## Ba2PdGa [R3m]
r²SCAN, from the optical spectrum results
plasma frequency of the Drude term: 3.07 eV

## Ni4InSb [#187]
r²SCAN+rVV10, from the optical spectrum results
plasma frequency of the Drude term: 4.79 eV